Calculated properties

| compound | space group | system | theory | average volume per atom [Å^3/atom] |
|---|---|---|---|---|
| Li2AsCl | P-6m2 | pressure: 8 GPa | PET-OMAD-S (machine-learned potential) | 15 |